With transition-state theory on r²SCAN+rVV10 (no better than guessing on published processes), we obtain for the initial uptake of HfCl4 after the inhibitor aniline (100 Pa; a full layer wherever it stays) on bare Co(0001) vs. a-SiO2 (4.1 OH/nm²) (under 10 Pa of precursor) (remark: this method missed its lab check on sticking probabilities; first steps on ideal surfaces, not a film's selectivity; one patch of a glass that a learned potential made; the limits are for a further step that takes 1 s or no time; the slab has a lower form; this approach missed its lab check on selectivity; uptake on Co(0001) may be too high) a lower limit of the common logarithm of the Co(0001)-to-SiO2 uptake-rate ratio at 350 °C of -2.1 and a maximum log10 ratio of uptake rates, Co(0001) over SiO2, at 350 °C (upper bound) of 0.0.